First-principles data

Formula & Space group & Case & Method & Lattice constant a [Å] & Lattice constant c [Å] & Mean distance from the doped site to its 8 nearest neighbours [Å] & Change in volume per atom [%] \\
\hline
Pt2Si3 & P63/mmc & Rh substituting for Pt, 6.25% Rh & DFT (r2SCAN) & 3.898 & 12.03 & 2.493 & -0.405 \\